* fcc Ir (space group Fm-3m), (111) surface, 6.7 Å film: BLYP density of states within about 0.2 eV of the Fermi energy 1.354 states/eV per atom
* NbMoSe4 (space group Pmma), sheet, 4 layers: PBE+rVV10L (remark: doubtful: the cell may not be fully relaxed) density of states within about 0.2 eV of the Fermi energy 0.621 states/eV per atom
* Pt₅PdGe₃ (space group Amm2), (010) slab, film thickness 17.3 Å: PBE density of states within about 0.2 eV of the Fermi energy 0.281 states/eV per atom
* CoSi2, (111) film, about 12 Å thick: r2SCAN density of states within about 0.2 eV of the Fermi energy 0.508 states/eV per atom
* WAl12 (space group Im-3), (001) surface, 3.8 Å film: PBEsol density of states within about 0.2 eV of the Fermi energy 0.644 states/eV per atom
* AgCo (space group P6̄m2): PBE density of states within about 0.2 eV of the Fermi energy 0.999 states/eV per atom, mean Fermi velocity ⟨vF⟩ 3.371 10⁵ m/s, near-EF spin polarization -70.45 %, highest spin moment of any atom 1.830 Bohr magnetons
* L12 AgAu₃, (111) slab, film thickness 7.0 Å: PBEsol density of states within about 0.2 eV of the Fermi energy 0.465 states/eV per atom
* L12 FeNi₃ (space group Pm3̄m): PBE density of states within about 0.2 eV of the Fermi energy 0.766 states/eV per atom, near-EF spin polarization -60.83 %, highest spin moment of any atom 2.899 Bohr magnetons [observed: ordered moment = 2.97 μB (Cu3Au type, for Fe, ordered, neutron diffraction)]
* osbornite (TiN), (110) slab, film thickness 8.9 Å: PBEsol density of states within about 0.2 eV of the Fermi energy 0.387 states/eV per atom
* OsLiO₃ (space group R3̄c), (112̄0) slab, film thickness 7.6 Å: PBE density of states within about 0.2 eV of the Fermi energy 0.371 states/eV per atom
* MoGeSi (space group I4mm): LDA density of states within about 0.2 eV of the Fermi energy 0.133 states/eV per atom
* TaN (space group P-62m), (10-10) surface, 12.1 Å film: PBE density of states within about 0.2 eV of the Fermi energy 0.358 states/eV per atom
* CuAl (space group P4/mmm), (110) slab, film thickness 6.0 Å: LDA density of states within about 0.2 eV of the Fermi energy 0.355 states/eV per atom
* ordered Ba₁.₅Sr₀.₅Bi (space group Immm): PBE density of states within about 0.2 eV of the Fermi energy 0.482 states/eV per atom
* WTaS₄ (space group Cm), 2D sheet, thickness of 2 layers: MS2 density of states within about 0.2 eV of the Fermi energy 0.422 states/eV per atom
* Cd2SSe (space group P4/mmm), (110) surface, 11.1 Å film: LDA (remark: doubtful) density of states within about 0.2 eV of the Fermi energy 0.130 states/eV per atom